DFT results

RhMg₂ (space group No. 140), substitutional Cd impurity at the Mg site (CdMg), sublattice concentration 1/16 / HSE06 hybrid DFT / density of states within about 0.4 eV of the Fermi level: 0.266 states/eV per atom
Zn₂Mg₅Sr (space group No. 71), neutral missing Zn atom (VZn), cell size N_atoms = 24 / DFT (PBEsol) / density of states within about 0.4 eV of the Fermi level: 0.487 states/eV per atom
WP₂ (space group No. 12) / HSEsol / density of states within about 0.4 eV of the Fermi level: 0.199 states/eV per atom
Sc4ZrCu (space group P4/mmm), Ni substituting for Cu, 1 in 4 / r2SCAN meta-GGA / density of states within about 0.4 eV of the Fermi level: 1.202 states/eV per atom
In₄Mg₄Ba₅ (space group No. 2) / MGGAC / density of states within about 0.4 eV of the Fermi level: 0.754 states/eV per atom
Fe₃B₂ (space group No. 127) / WC / density of states within about 0.4 eV of the Fermi level: 0.760 states/eV per atom / spin polarisation near the Fermi level: -23.71 % / largest spin moment on one atom: 2.107 μB
Cd₃Zn₃Ba₅ (space group No. 187) / r²SCAN+D4 / density of states within about 0.4 eV of the Fermi level: 0.865 states/eV per atom
Al₄In₂N₃P₃ (space group No. 8) / HSE06 hybrid DFT / density of states within about 0.4 eV of the Fermi level: 0.060 states/eV per atom